Calculated properties

At the PET-MAD-S 1.6 (machine-learned potential) level, CaTiF6 in Fm-3m shows a heat of formation of -3.93 eV/atom.
At the PBEsol+DMFT level, the (0001) surface of RuRh3 in P63/mmc (4.3 Å film) shows a maximum long-time d-shell magnetic moment in the paramagnetic phase of 0.419 μB, a maximum short-time (τ = 0) d-shell moment of 1.716 μB and a quasiparticle mass enhancement of 1.339.
According to PBEsol, the (110) surface of ZrRhAs in F-43m (8.5 Å film) has a specific surface energy of 1.89 J/m^2.
At the PBEsol level, Ag2Ca3F8 in P2/m, monoclinic shows a heat of formation of -2.92 eV/atom.
At the r²SCAN+rVV10+SOC level, a substitutional gold impurity at the palladium site (AuPd) (site 1 of 3) in Ge2Ni2Pd4Si in Amm2, orthorhombic (substituted fraction x = 1/16) (remark: doubtful: it includes the strain energy of another functional's geometry) shows a ΔE_sub of 0.96 eV.
According to r²SCAN, V substituting for Ti in a sheet of Hf2TiSe6 (1 in 4) has an a-axis lattice constant of 6.404 angstrom, a z_max − z_min of the atomic positions of 3.095 angstrom, a mean distance between the dopant and its 6 nearest neighbours of 2.570 angstrom and a ΔA_atom/A_atom of -0.710 %.
According to PBEsol, Mg8S8SeTeZn2 in Cm, monoclinic has a conduction-band effective mass of 0.20 m₀.
At the MACE-MPA-0 (machine-learned potential) level, Cd5Mg2S5Se2 in Cm, monoclinic shows a heat of formation of -0.85 eV/atom.